Relaxed structures from a DFT study of Ru(EtCp)2 adsorbed on fluorinated rutile SnO2(110), with 4.7 terminal F and 4.7 bridging F per nm²

They can include metastable forms and reference structures, such as a clean host or a free molecule. Learned potentials proposed many of the starting structures, and made any amorphous part.

A slab (C14F24H18O84RuSn48), relaxed in r2SCAN+rVV10 with the first 78 atoms held:
189
Lattice="11.7086 0 0 4.0184 10.9974 0 0 0 38" pbc="T T F"
F 2.622 1.834 5.001
F 5.241 3.667 5.001
F 7.865 5.499 5.001
F 10.487 7.33 5.001
F 13.108 9.16 5.001
F 4.019 10.996 5
F 7.162 0.92 5.77
F 9.783 2.751 5.77
F 12.404 4.586 5.769
F 3.317 6.419 5.77
F 5.939 8.251 5.77
F 8.559 10.085 5.769
Sn 11.705 0.003 6.897
Sn 2.618 1.837 6.897
Sn 5.239 3.67 6.898
Sn 7.86 5.502 6.898
Sn 10.481 7.336 6.897
Sn 13.102 9.168 6.897
O 9.626 0.186 7.003
O 4.697 1.655 7.011
O 12.247 2.019 7.004
O 7.318 3.487 7.01
O 3.159 3.853 7.006
O 9.939 5.321 7.011
O 5.781 5.686 7.006
O 12.559 7.154 7.012
O 8.402 7.519 7.005
O 3.473 8.987 7.01
O 11.023 9.352 7.005
O 6.094 10.82 7.011
Sn 5.851 0.004 7.1
Sn 8.472 1.837 7.101
Sn 11.093 3.67 7.098
Sn 13.714 5.503 7.1
Sn 4.627 7.336 7.1
Sn 7.248 9.169 7.099
O 7.161 0.921 8.353
O 9.782 2.755 8.352
O 12.402 4.587 8.352
O 3.316 6.42 8.352
O 5.937 8.254 8.352
O 8.558 10.087 8.352
O 11.704 0.006 8.982
O 2.617 1.838 8.983
O 5.239 3.671 8.984
O 7.86 5.503 8.984
O 10.481 7.336 8.983
O 13.102 9.17 8.983
Sn 1.308 0.92 10.277
Sn 3.929 2.753 10.277
Sn 6.55 4.586 10.278
Sn 9.171 6.419 10.278
Sn 11.792 8.252 10.277
Sn 14.413 10.085 10.277
O 9.217 0.771 10.363
Sn 7.162 0.921 10.416
O 5.106 1.071 10.364
O 11.839 2.604 10.364
Sn 9.783 2.753 10.415
O 7.727 2.903 10.363
O 2.751 4.437 10.364
Sn 12.404 4.586 10.414
O 10.348 4.736 10.364
O 5.373 6.27 10.362
Sn 3.317 6.42 10.415
O 12.969 6.569 10.362
O 7.994 8.103 10.363
Sn 5.938 8.252 10.415
O 3.882 8.402 10.363
O 10.614 9.936 10.362
Sn 8.559 10.085 10.415
O 6.503 10.235 10.362
O 11.706 0.004 11.594
O 2.618 1.837 11.595
O 5.239 3.671 11.595
O 7.86 5.504 11.595
O 10.482 7.336 11.595
O 13.102 9.169 11.594
O 7.162 0.921 12.466
O 9.781 2.756 12.464
O 12.402 4.59 12.464
O 3.315 6.422 12.463
O 5.939 8.253 12.464
O 8.56 10.086 12.465
Sn 11.707 0.006 13.628
Sn 2.618 1.839 13.629
Sn 5.238 3.67 13.628
Sn 7.859 5.503 13.625
Sn 10.482 7.338 13.622
Sn 13.104 9.171 13.625
O 9.651 0.156 13.708
O 4.673 1.688 13.712
O 12.271 1.988 13.709
O 7.293 3.521 13.712
O 3.183 3.82 13.709
O 9.915 5.356 13.714
O 5.803 5.652 13.709
O 12.538 7.189 13.713
O 8.426 7.485 13.711
O 3.451 9.021 13.711
O 11.048 9.319 13.709
O 6.072 10.854 13.711
Sn 5.851 0.005 13.776
Sn 8.472 1.838 13.775
Sn 11.093 3.672 13.774
Sn 13.714 5.504 13.774
Sn 4.627 7.337 13.772
Sn 7.25 9.17 13.773
O 7.162 0.919 15.092
O 9.783 2.753 15.088
O 12.403 4.59 15.088
O 3.318 6.418 15.087
O 5.94 8.253 15.086
O 8.564 10.08 15.092
O 11.707 0.01 15.711
O 2.618 1.84 15.713
O 5.234 3.67 15.712
O 7.853 5.504 15.705
O 10.479 7.346 15.702
O 13.103 9.181 15.706
Sn 6.545 4.587 16.948
Sn 9.17 6.421 16.928
Sn 11.796 8.254 16.932
Sn 14.415 10.092 16.949
Sn 1.308 0.926 16.954
Sn 3.926 2.755 16.956
O 9.238 0.742 17.1
O 5.082 1.102 17.098
O 11.864 2.578 17.098
O 7.704 2.94 17.098
O 2.769 4.405 17.098
O 10.321 4.772 17.084
O 5.398 6.242 17.093
O 12.949 6.607 17.092
O 8.015 8.07 17.113
O 3.854 8.435 17.087
O 10.64 9.902 17.121
O 6.483 10.271 17.09
Sn 7.161 0.928 17.165
Sn 9.784 2.755 17.159
Sn 12.401 4.59 17.163
Sn 3.319 6.418 17.159
Sn 5.931 8.26 17.153
Sn 8.557 10.088 17.166
F 11.707 0.005 18.304
F 2.619 1.837 18.309
F 5.239 3.672 18.307
F 7.863 5.51 18.298
F 10.482 7.328 18.293
F 13.105 9.17 18.301
F 7.149 0.931 19.087
F 9.795 2.767 19.077
F 12.369 4.638 19.082
F 3.331 6.403 19.077
F 5.921 8.283 19.073
F 8.557 10.079 19.092
H 11.076 9.444 19.77
H 7.962 7.405 19.89
H 12.324 6.969 20.041
H 9.485 5.083 20.309
H 7.025 4.47 20.533
H 13.734 7.802 20.613
H 8.123 3.093 20.72
C 11.163 9.346 20.838
C 12.802 7.336 20.956
C 8.056 7.394 20.962
C 7.8 4.035 21.165
C 9.001 4.992 21.284
H 2.008 5.432 21.301
H 7.248 9.397 21.472
H 9.834 10.995 21.499
C 11.959 8.4 21.563
C 8.543 6.319 21.774
C 7.661 8.461 21.813
C 10.493 10.184 21.769
C 13.129 6.158 21.86
H 9.741 4.568 21.968
H 7.36 3.842 22.146
Ru 9.793 8.15 22.059
H 12.219 5.662 22.205
H 13.706 6.468 22.733
C 11.733 8.636 22.962
C 8.489 6.752 23.14
C 10.844 9.745 23.088
C 7.933 8.067 23.166
H 12.177 8.085 23.776
H 8.792 6.169 23.996
H 7.754 8.661 24.049
H 10.496 10.173 24.015

A slab (C14F24H18O84RuSn48), relaxed in r2SCAN+rVV10 with the first 78 atoms held:
189
Lattice="11.7086 0 0 4.0184 10.9974 0 0 0 38" pbc="T T F"
F 2.622 1.834 5.001
F 5.241 3.667 5.001
F 7.865 5.499 5.001
F 10.487 7.33 5.001
F 13.108 9.16 5.001
F 4.019 10.996 5
F 7.162 0.92 5.77
F 9.783 2.751 5.77
F 12.404 4.586 5.769
F 3.317 6.419 5.77
F 5.939 8.251 5.77
F 8.559 10.085 5.769
Sn 11.705 0.003 6.897
Sn 2.618 1.837 6.897
Sn 5.239 3.67 6.898
Sn 7.86 5.502 6.898
Sn 10.481 7.336 6.897
Sn 13.102 9.168 6.897
O 9.626 0.186 7.003
O 4.697 1.655 7.011
O 12.247 2.019 7.004
O 7.318 3.487 7.01
O 3.159 3.853 7.006
O 9.939 5.321 7.011
O 5.781 5.686 7.006
O 12.559 7.154 7.012
O 8.402 7.519 7.005
O 3.473 8.987 7.01
O 11.023 9.352 7.005
O 6.094 10.82 7.011
Sn 5.851 0.004 7.1
Sn 8.472 1.837 7.101
Sn 11.093 3.67 7.098
Sn 13.714 5.503 7.1
Sn 4.627 7.336 7.1
Sn 7.248 9.169 7.099
O 7.161 0.921 8.353
O 9.782 2.755 8.352
O 12.402 4.587 8.352
O 3.316 6.42 8.352
O 5.937 8.254 8.352
O 8.558 10.087 8.352
O 11.704 0.006 8.982
O 2.617 1.838 8.983
O 5.239 3.671 8.984
O 7.86 5.503 8.984
O 10.481 7.336 8.983
O 13.102 9.17 8.983
Sn 1.308 0.92 10.277
Sn 3.929 2.753 10.277
Sn 6.55 4.586 10.278
Sn 9.171 6.419 10.278
Sn 11.792 8.252 10.277
Sn 14.413 10.085 10.277
O 9.217 0.771 10.363
Sn 7.162 0.921 10.416
O 5.106 1.071 10.364
O 11.839 2.604 10.364
Sn 9.783 2.753 10.415
O 7.727 2.903 10.363
O 2.751 4.437 10.364
Sn 12.404 4.586 10.414
O 10.348 4.736 10.364
O 5.373 6.27 10.362
Sn 3.317 6.42 10.415
O 12.969 6.569 10.362
O 7.994 8.103 10.363
Sn 5.938 8.252 10.415
O 3.882 8.402 10.363
O 10.614 9.936 10.362
Sn 8.559 10.085 10.415
O 6.503 10.235 10.362
O 11.706 0.004 11.594
O 2.618 1.837 11.595
O 5.239 3.671 11.595
O 7.86 5.504 11.595
O 10.482 7.336 11.595
O 13.102 9.169 11.594
O 7.159 0.925 12.466
O 9.779 2.756 12.465
O 12.403 4.588 12.464
O 3.317 6.42 12.463
O 5.938 8.254 12.464
O 8.558 10.09 12.465
Sn 11.703 0.004 13.628
Sn 2.615 1.837 13.624
Sn 5.239 3.671 13.62
Sn 7.862 5.506 13.624
Sn 10.483 7.339 13.629
Sn 13.102 9.171 13.63
O 9.648 0.154 13.707
O 4.671 1.689 13.715
O 12.268 1.986 13.705
O 7.295 3.524 13.715
O 3.182 3.819 13.706
O 9.918 5.356 13.713
O 5.806 5.654 13.706
O 12.539 7.188 13.714
O 8.428 7.488 13.705
O 3.449 9.019 13.713
O 11.047 9.32 13.708
O 6.068 10.852 13.713
Sn 5.851 0.006 13.778
Sn 8.471 1.839 13.779
Sn 11.092 3.67 13.774
Sn 13.715 5.503 13.772
Sn 4.627 7.336 13.773
Sn 7.25 9.171 13.774
O 7.165 0.917 15.093
O 9.787 2.75 15.092
O 12.408 4.584 15.086
O 3.319 6.416 15.089
O 5.94 8.248 15.086
O 8.562 10.08 15.092
O 11.692 0.009 15.713
O 2.601 1.841 15.702
O 5.233 3.68 15.695
O 7.864 5.521 15.702
O 10.483 7.351 15.713
O 13.097 9.178 15.717
Sn 1.298 0.92 16.95
Sn 3.925 2.753 16.921
Sn 6.552 4.591 16.921
Sn 9.176 6.429 16.949
Sn 11.791 8.261 16.961
Sn 14.407 10.09 16.961
O 9.232 0.744 17.126
O 5.076 1.107 17.07
O 11.857 2.575 17.109
O 7.703 2.945 17.069
O 2.776 4.404 17.104
O 10.331 4.777 17.087
O 5.396 6.237 17.104
O 12.949 6.605 17.097
O 8.016 8.076 17.109
O 3.856 8.434 17.097
O 10.637 9.914 17.126
O 6.472 10.266 17.087
Sn 7.154 0.932 17.169
Sn 9.78 2.762 17.169
Sn 12.402 4.59 17.155
Sn 3.315 6.423 17.163
Sn 5.936 8.257 17.155
Sn 8.554 10.091 17.169
F 11.704 0.002 18.309
F 2.623 1.827 18.287
F 5.246 3.662 18.28
F 7.871 5.495 18.285
F 10.485 7.337 18.308
F 13.106 9.166 18.315
F 7.08 1.04 19.088
F 9.739 2.809 19.087
F 12.444 4.59 19.078
F 3.335 6.396 19.089
F 5.922 8.221 19.078
F 8.523 10.143 19.087
H 2.956 3.828 19.787
H 5.914 5.895 19.791
H 4.717 1.777 20.28
H 7.226 3.528 20.274
C 3.235 3.409 20.741
C 6.212 5.483 20.742
C 4.155 2.352 21.005
C 6.883 4.253 21.001
H 11.761 3.896 21.294
H 13.528 5.657 21.282
H 4.592 7.589 21.301
H 6.853 8.638 21.281
Ru 4.913 4.175 21.911
C 2.716 3.88 21.987
C 5.955 6.131 21.991
C 13.44 4.985 22.139
C 12.006 4.435 22.208
C 5.263 7.438 22.15
C 6.277 8.594 22.205
H 11.3 5.26 22.314
H 5.748 9.541 22.32
C 4.222 2.178 22.428
C 7.027 4.124 22.423
H 4.836 1.455 22.942
H 7.493 3.296 22.933
C 3.346 3.126 23.035
C 6.445 5.274 23.035
H 13.662 5.555 23.047
H 6.962 8.474 23.046
H 11.884 3.763 23.06
H 4.662 7.43 23.065
H 3.17 3.245 24.093
H 6.399 5.478 24.094

A slab (C14F24H18O84RuSn48), relaxed in r2SCAN+rVV10 with the first 78 atoms held:
189
Lattice="11.7086 0 0 4.0184 10.9974 0 0 0 38" pbc="T T F"
F 2.622 1.834 5.001
F 5.241 3.667 5.001
F 7.865 5.499 5.001
F 10.487 7.33 5.001
F 13.108 9.16 5.001
F 4.019 10.996 5
F 7.162 0.92 5.77
F 9.783 2.751 5.77
F 12.404 4.586 5.769
F 3.317 6.419 5.77
F 5.939 8.251 5.77
F 8.559 10.085 5.769
Sn 11.705 0.003 6.897
Sn 2.618 1.837 6.897
Sn 5.239 3.67 6.898
Sn 7.86 5.502 6.898
Sn 10.481 7.336 6.897
Sn 13.102 9.168 6.897
O 9.626 0.186 7.003
O 4.697 1.655 7.011
O 12.247 2.019 7.004
O 7.318 3.487 7.01
O 3.159 3.853 7.006
O 9.939 5.321 7.011
O 5.781 5.686 7.006
O 12.559 7.154 7.012
O 8.402 7.519 7.005
O 3.473 8.987 7.01
O 11.023 9.352 7.005
O 6.094 10.82 7.011
Sn 5.851 0.004 7.1
Sn 8.472 1.837 7.101
Sn 11.093 3.67 7.098
Sn 13.714 5.503 7.1
Sn 4.627 7.336 7.1
Sn 7.248 9.169 7.099
O 7.161 0.921 8.353
O 9.782 2.755 8.352
O 12.402 4.587 8.352
O 3.316 6.42 8.352
O 5.937 8.254 8.352
O 8.558 10.087 8.352
O 11.704 0.006 8.982
O 2.617 1.838 8.983
O 5.239 3.671 8.984
O 7.86 5.503 8.984
O 10.481 7.336 8.983
O 13.102 9.17 8.983
Sn 1.308 0.92 10.277
Sn 3.929 2.753 10.277
Sn 6.55 4.586 10.278
Sn 9.171 6.419 10.278
Sn 11.792 8.252 10.277
Sn 14.413 10.085 10.277
O 9.217 0.771 10.363
Sn 7.162 0.921 10.416
O 5.106 1.071 10.364
O 11.839 2.604 10.364
Sn 9.783 2.753 10.415
O 7.727 2.903 10.363
O 2.751 4.437 10.364
Sn 12.404 4.586 10.414
O 10.348 4.736 10.364
O 5.373 6.27 10.362
Sn 3.317 6.42 10.415
O 12.969 6.569 10.362
O 7.994 8.103 10.363
Sn 5.938 8.252 10.415
O 3.882 8.402 10.363
O 10.614 9.936 10.362
Sn 8.559 10.085 10.415
O 6.503 10.235 10.362
O 11.706 0.004 11.594
O 2.618 1.837 11.595
O 5.239 3.671 11.595
O 7.86 5.504 11.595
O 10.482 7.336 11.595
O 13.102 9.169 11.594
O 7.164 0.917 12.466
O 9.783 2.75 12.465
O 12.403 4.585 12.464
O 3.316 6.42 12.463
O 5.939 8.252 12.464
O 8.562 10.083 12.465
Sn 11.709 0.005 13.623
Sn 2.621 1.838 13.629
Sn 5.24 3.669 13.631
Sn 7.859 5.5 13.629
Sn 10.479 7.333 13.624
Sn 13.103 9.168 13.619
O 9.652 0.152 13.713
O 4.676 1.687 13.709
O 12.274 1.988 13.712
O 7.294 3.519 13.71
O 3.185 3.82 13.713
O 9.914 5.351 13.706
O 5.804 5.651 13.713
O 12.536 7.185 13.708
O 8.424 7.483 13.713
O 3.451 9.02 13.708
O 11.046 9.315 13.714
O 6.075 10.853 13.706
Sn 5.852 0.003 13.778
Sn 8.473 1.835 13.778
Sn 11.093 3.668 13.774
Sn 13.714 5.502 13.772
Sn 4.628 7.336 13.773
Sn 7.25 9.169 13.775
O 7.159 0.923 15.092
O 9.781 2.756 15.092
O 12.404 4.588 15.087
O 3.316 6.419 15.087
O 5.936 8.254 15.087
O 8.556 10.088 15.093
O 0.014 0.006 15.7
O 2.631 1.836 15.714
O 5.242 3.664 15.718
O 7.857 5.491 15.714
O 10.475 7.32 15.703
O 13.107 9.161 15.693
Sn 1.316 0.923 16.95
Sn 11.79 8.247 16.92
Sn 14.418 10.087 16.916
Sn 3.934 2.751 16.963
Sn 6.55 4.58 16.961
Sn 9.166 6.411 16.951
O 9.247 0.733 17.07
O 5.092 1.098 17.126
O 11.87 2.575 17.094
O 7.703 2.924 17.123
O 2.775 4.405 17.11
O 10.323 4.762 17.103
O 5.393 6.235 17.1
O 12.946 6.602 17.092
O 8.012 8.063 17.094
O 3.858 8.437 17.093
O 10.639 9.893 17.075
O 6.485 10.265 17.107
Sn 7.168 0.909 17.167
Sn 9.787 2.747 17.168
Sn 12.403 4.585 17.157
Sn 3.317 6.419 17.158
Sn 5.939 8.25 17.157
Sn 8.562 10.079 17.169
F 11.702 0.014 18.283
F 2.62 1.838 18.31
F 5.238 3.673 18.316
F 7.857 5.501 18.309
F 10.48 7.337 18.288
F 13.099 9.171 18.277
F 7.246 0.799 19.088
F 9.804 2.686 19.084
F 12.39 4.642 19.081
F 3.297 6.473 19.082
F 5.891 8.258 19.08
F 8.601 10.036 19.088
H 3.591 9 19.787
H 12.304 6.843 20.023
H 11.148 9.326 20.116
H 9.532 0.092 20.182
C 15.029 9.474 20.718
H 2.135 5.159 20.863
C 12.015 7.4 20.903
C 14.118 10.551 20.93
C 11.415 8.692 20.951
H 6.506 9.164 21.259
H 4.84 7.316 21.356
C 2.272 5.188 21.942
Ru 13.343 8.8 21.939
C 3.857 9.081 21.981
H 3.077 5.891 22.16
C 12.154 6.923 22.249
C 4.894 8.033 22.179
C 6.296 8.664 22.204
H 2.587 4.196 22.271
H 7.047 7.886 22.348
C 11.224 9.039 22.328
C 14.066 10.806 22.341
H 11.917 4.853 22.44
C 12.696 5.596 22.659
H 10.795 9.962 22.686
H 9.443 0.564 22.818
H 6.385 9.388 23.017
C 14.942 9.888 22.991
H 4.713 7.497 23.116
C 11.691 7.953 23.127
H 12.838 5.592 23.743
H 15.132 9.831 24.052
H 11.672 7.898 24.205

A slab (C14F24H18O84RuSn48), relaxed in r2SCAN+rVV10 with the first 78 atoms held:
189
Lattice="11.7086 0 0 4.0184 10.9974 0 0 0 38" pbc="T T F"
F 2.622 1.834 5.001
F 5.241 3.667 5.001
F 7.865 5.499 5.001
F 10.487 7.33 5.001
F 13.108 9.16 5.001
F 4.019 10.996 5
F 7.162 0.92 5.77
F 9.783 2.751 5.77
F 12.404 4.586 5.769
F 3.317 6.419 5.77
F 5.939 8.251 5.77
F 8.559 10.085 5.769
Sn 11.705 0.003 6.897
Sn 2.618 1.837 6.897
Sn 5.239 3.67 6.898
Sn 7.86 5.502 6.898
Sn 10.481 7.336 6.897
Sn 13.102 9.168 6.897
O 9.626 0.186 7.003
O 4.697 1.655 7.011
O 12.247 2.019 7.004
O 7.318 3.487 7.01
O 3.159 3.853 7.006
O 9.939 5.321 7.011
O 5.781 5.686 7.006
O 12.559 7.154 7.012
O 8.402 7.519 7.005
O 3.473 8.987 7.01
O 11.023 9.352 7.005
O 6.094 10.82 7.011
Sn 5.851 0.004 7.1
Sn 8.472 1.837 7.101
Sn 11.093 3.67 7.098
Sn 13.714 5.503 7.1
Sn 4.627 7.336 7.1
Sn 7.248 9.169 7.099
O 7.161 0.921 8.353
O 9.782 2.755 8.352
O 12.402 4.587 8.352
O 3.316 6.42 8.352
O 5.937 8.254 8.352
O 8.558 10.087 8.352
O 11.704 0.006 8.982
O 2.617 1.838 8.983
O 5.239 3.671 8.984
O 7.86 5.503 8.984
O 10.481 7.336 8.983
O 13.102 9.17 8.983
Sn 1.308 0.92 10.277
Sn 3.929 2.753 10.277
Sn 6.55 4.586 10.278
Sn 9.171 6.419 10.278
Sn 11.792 8.252 10.277
Sn 14.413 10.085 10.277
O 9.217 0.771 10.363
Sn 7.162 0.921 10.416
O 5.106 1.071 10.364
O 11.839 2.604 10.364
Sn 9.783 2.753 10.415
O 7.727 2.903 10.363
O 2.751 4.437 10.364
Sn 12.404 4.586 10.414
O 10.348 4.736 10.364
O 5.373 6.27 10.362
Sn 3.317 6.42 10.415
O 12.969 6.569 10.362
O 7.994 8.103 10.363
Sn 5.938 8.252 10.415
O 3.882 8.402 10.363
O 10.614 9.936 10.362
Sn 8.559 10.085 10.415
O 6.503 10.235 10.362
O 11.706 0.004 11.594
O 2.618 1.837 11.595
O 5.239 3.671 11.595
O 7.86 5.504 11.595
O 10.482 7.336 11.595
O 13.102 9.169 11.594
O 7.165 0.922 12.464
O 9.786 2.756 12.468
O 12.404 4.587 12.469
O 3.317 6.419 12.469
O 5.936 8.25 12.467
O 8.557 10.083 12.464
Sn 11.707 0.005 13.628
Sn 2.616 1.836 13.626
Sn 5.24 3.671 13.623
Sn 7.862 5.504 13.627
Sn 10.481 7.334 13.625
Sn 13.105 9.169 13.623
O 9.651 0.154 13.717
O 4.674 1.688 13.719
O 12.27 1.986 13.717
O 7.296 3.521 13.717
O 3.184 3.817 13.725
O 9.916 5.353 13.716
O 5.807 5.652 13.722
O 12.537 7.188 13.726
O 8.426 7.486 13.716
O 3.451 9.021 13.721
O 11.047 9.317 13.719
O 6.072 10.852 13.714
Sn 5.851 0.004 13.762
Sn 8.477 1.84 13.771
Sn 11.094 3.671 13.784
Sn 13.714 5.502 13.782
Sn 4.628 7.336 13.782
Sn 7.246 9.167 13.776
O 7.163 0.917 15.085
O 9.777 2.753 15.107
O 12.402 4.583 15.103
O 3.317 6.42 15.099
O 5.941 8.255 15.103
O 8.563 10.09 15.091
O 11.71 0.013 15.718
O 2.612 1.825 15.715
O 5.249 3.665 15.708
O 7.871 5.5 15.717
O 10.472 7.332 15.713
O 13.103 9.181 15.709
Sn 3.923 2.759 16.927
Sn 6.549 4.595 16.941
Sn 11.8 8.24 16.923
Sn 14.423 10.083 16.945
Sn 1.305 0.922 16.969
Sn 9.171 6.418 16.963
O 9.237 0.733 17.14
Sn 7.165 0.913 17.138
O 5.092 1.111 17.136
O 11.854 2.568 17.136
O 2.774 4.404 17.098
O 10.323 4.767 17.126
O 5.399 6.242 17.105
O 12.949 6.598 17.1
O 8.025 8.076 17.123
O 3.864 8.435 17.111
O 10.643 9.896 17.134
O 6.485 10.272 17.123
Sn 9.78 2.756 17.186
O 7.688 2.928 17.152
Sn 12.405 4.585 17.18
Sn 3.319 6.418 17.174
Sn 5.94 8.253 17.181
Sn 8.556 10.089 17.152
F 2.635 1.844 18.319
F 5.23 3.685 18.302
F 7.856 5.498 18.323
F 10.491 7.342 18.319
F 13.102 9.16 18.304
F 15.72 10.995 18.327
F 7.169 0.848 19.133
F 9.69 2.746 19.117
F 12.406 4.582 19.098
F 3.321 6.418 19.091
F 5.979 8.267 19.103
F 8.607 10.135 19.091
H 10.855 9.315 19.729
H 4.888 2.255 20.077
H 7.446 3.181 20.126
H 13.28 10.293 20.475
C 11.162 9.566 20.729
H 3.36 0.319 20.83
C 5.522 2.318 20.944
H 2.612 1.911 20.986
C 6.872 2.828 20.97
H 9.553 7.029 20.959
H 8.375 9.229 21.026
C 12.439 10.108 21.123
Ru 6.895 0.655 21.509
C 2.9 1.013 21.536
H 1.988 0.553 21.916
H 8.036 6.932 21.853
C 9.037 7.363 21.86
C 8.946 8.893 21.892
C 10.306 9.504 21.853
C 5.172 1.871 22.238
C 7.375 2.672 22.277
C 12.378 10.383 22.508
H 8.365 2.942 22.611
C 3.844 1.354 22.682
H 9.583 6.973 22.723
H 8.42 9.221 22.793
C 11.056 10.043 22.954
C 6.345 2.052 23.058
H 13.171 10.798 23.11
H 3.998 0.486 23.332
H 3.392 2.125 23.32
H 10.684 10.14 23.964
H 6.414 1.801 24.106

A slab (C14F24H18O84RuSn48), relaxed in r2SCAN+rVV10 with the first 78 atoms held:
189
Lattice="11.7086 0 0 4.0184 10.9974 0 0 0 38" pbc="T T F"
F 2.622 1.834 5.001
F 5.241 3.667 5.001
F 7.865 5.499 5.001
F 10.487 7.33 5.001
F 13.108 9.16 5.001
F 4.019 10.996 5
F 7.162 0.92 5.77
F 9.783 2.751 5.77
F 12.404 4.586 5.769
F 3.317 6.419 5.77
F 5.939 8.251 5.77
F 8.559 10.085 5.769
Sn 11.705 0.003 6.897
Sn 2.618 1.837 6.897
Sn 5.239 3.67 6.898
Sn 7.86 5.502 6.898
Sn 10.481 7.336 6.897
Sn 13.102 9.168 6.897
O 9.626 0.186 7.003
O 4.697 1.655 7.011
O 12.247 2.019 7.004
O 7.318 3.487 7.01
O 3.159 3.853 7.006
O 9.939 5.321 7.011
O 5.781 5.686 7.006
O 12.559 7.154 7.012
O 8.402 7.519 7.005
O 3.473 8.987 7.01
O 11.023 9.352 7.005
O 6.094 10.82 7.011
Sn 5.851 0.004 7.1
Sn 8.472 1.837 7.101
Sn 11.093 3.67 7.098
Sn 13.714 5.503 7.1
Sn 4.627 7.336 7.1
Sn 7.248 9.169 7.099
O 7.161 0.921 8.353
O 9.782 2.755 8.352
O 12.402 4.587 8.352
O 3.316 6.42 8.352
O 5.937 8.254 8.352
O 8.558 10.087 8.352
O 11.704 0.006 8.982
O 2.617 1.838 8.983
O 5.239 3.671 8.984
O 7.86 5.503 8.984
O 10.481 7.336 8.983
O 13.102 9.17 8.983
Sn 1.308 0.92 10.277
Sn 3.929 2.753 10.277
Sn 6.55 4.586 10.278
Sn 9.171 6.419 10.278
Sn 11.792 8.252 10.277
Sn 14.413 10.085 10.277
O 9.217 0.771 10.363
Sn 7.162 0.921 10.416
O 5.106 1.071 10.364
O 11.839 2.604 10.364
Sn 9.783 2.753 10.415
O 7.727 2.903 10.363
O 2.751 4.437 10.364
Sn 12.404 4.586 10.414
O 10.348 4.736 10.364
O 5.373 6.27 10.362
Sn 3.317 6.42 10.415
O 12.969 6.569 10.362
O 7.994 8.103 10.363
Sn 5.938 8.252 10.415
O 3.882 8.402 10.363
O 10.614 9.936 10.362
Sn 8.559 10.085 10.415
O 6.503 10.235 10.362
O 11.706 0.004 11.594
O 2.618 1.837 11.595
O 5.239 3.671 11.595
O 7.86 5.504 11.595
O 10.482 7.336 11.595
O 13.102 9.169 11.594
O 7.161 0.92 12.465
O 9.784 2.75 12.463
O 12.406 4.584 12.463
O 3.318 6.418 12.464
O 5.937 8.252 12.465
O 8.558 10.085 12.464
Sn 11.703 0.001 13.624
Sn 2.619 1.836 13.62
Sn 5.242 3.671 13.624
Sn 7.862 5.503 13.629
Sn 10.482 7.334 13.63
Sn 13.101 9.166 13.629
O 9.647 0.151 13.71
O 4.675 1.688 13.709
O 12.27 1.983 13.712
O 7.297 3.521 13.706
O 3.185 3.818 13.711
O 9.917 5.353 13.708
O 5.807 5.653 13.71
O 12.537 7.185 13.709
O 8.426 7.485 13.712
O 3.447 9.017 13.707
O 11.046 9.316 13.711
O 6.069 10.851 13.709
Sn 5.851 0.003 13.775
Sn 8.471 1.836 13.775
Sn 11.094 3.668 13.772
Sn 13.716 5.502 13.775
Sn 4.627 7.334 13.777
Sn 7.248 9.168 13.775
O 7.161 0.918 15.09
O 9.781 2.754 15.086
O 12.403 4.586 15.085
O 3.315 6.42 15.091
O 5.937 8.253 15.09
O 8.558 10.086 15.09
O 2.623 1.831 15.694
O 5.251 3.671 15.701
O 7.867 5.503 15.712
O 10.482 7.334 15.715
O 13.098 9.162 15.714
O 15.717 10.987 15.703
Sn 1.305 0.918 16.921
Sn 3.933 2.754 16.923
Sn 6.556 4.588 16.95
Sn 9.174 6.418 16.959
Sn 11.791 8.246 16.959
Sn 14.409 10.077 16.951
O 9.241 0.734 17.101
O 5.083 1.104 17.104
O 11.858 2.563 17.075
O 7.705 2.932 17.093
O 2.777 4.397 17.074
O 10.332 4.767 17.102
O 5.398 6.238 17.094
O 12.946 6.592 17.11
O 8.018 8.072 17.105
O 3.855 8.427 17.108
O 10.634 9.9 17.106
O 6.479 10.268 17.093
Sn 7.165 0.917 17.164
Sn 9.781 2.753 17.158
Sn 12.407 4.577 17.157
Sn 3.318 6.412 17.169
Sn 5.937 8.249 17.163
Sn 8.557 10.083 17.163
F 0.008 0.002 18.292
F 2.613 1.834 18.279
F 5.236 3.677 18.287
F 7.863 5.501 18.305
F 10.481 7.334 18.312
F 13.1 9.166 18.31
F 7.144 0.922 19.087
F 9.788 2.747 19.076
F 12.459 4.501 19.075
F 3.318 6.348 19.088
F 5.936 8.286 19.081
F 8.526 10.132 19.089
H 4.839 1.512 19.827
H 5.901 10.625 19.94
H 3.097 3.609 20.094
H 11.656 1.659 20.267
H 14.564 10.369 20.506
H 9.423 0.743 20.604
C 4.582 2.05 20.727
C 3.684 3.142 20.873
C 5.906 10.783 21.006
C 10.256 0.241 21.098
H 13.512 5.334 21.088
C 11.439 1.214 21.24
H 7.741 9.668 21.583
C 0.934 0.517 21.77
H 11.158 2.037 21.902
C 6.89 10.256 21.892
Ru 2.948 1.423 22.019
C 5.092 1.73 22.025
H 12.647 4.123 22.026
C 13.304 4.993 22.101
H 13.945 10.877 22.074
H 5.792 0.937 22.236
C 3.654 3.526 22.262
H 12.76 5.785 22.616
C 2.877 4.654 22.852
H 3.536 5.533 22.854
C 4.518 2.639 22.968
C 1.344 0.441 23.151
C 6.547 10.653 23.227
H 2.67 4.427 23.902
H 0.833 0.902 23.983
H 4.704 2.659 24.031
H 7.095 10.412 24.125
